Computed values

Within r2SCAN, Ta₅La₄PbCs₃O₂₁ in P1 is found to have a bulk modulus B of 39 GPa.

Within r2SCAN, CoCdO₃ in Pnma is found to have a bulk modulus B of 135 GPa.

Within r²SCAN+rVV10, Cd₃SbI₃ in Cmc2₁ is found to have a bulk modulus B of 16 GPa.

Fe₁₄La₂B in P4₂/mnm was studied in r2SCAN, where its bulk modulus B equals 130 GPa.

TiAlBiPbO₆ in P4/m was studied in PBEsol, where its bulk modulus B equals 66 GPa.

KGaTe2 in I4/mcm was studied in r²SCAN+rVV10, where its bulk modulus B equals 23 GPa.

LaNiZn in Pnma was studied in r2SCAN, where its bulk modulus B equals 72 GPa.

SnGaSbO₆ in P4₂nm was studied in LDA, where its bulk modulus B equals 214 GPa.

Ga₄IrBa in Pmma was studied in r2SCAN, where its bulk modulus B equals 62 GPa.

Within r2SCAN, CaMnGeO4 in Pnma is found to have a bulk modulus B of 107 GPa.

Within r²SCAN+rVV10, Sn₄AgSe₅ in I4/m is found to have a bulk modulus B of 60 GPa.

Zr₂Sc₆N₇ in Fm3̄m was studied in r2SCAN, where its bulk modulus B equals 205 GPa.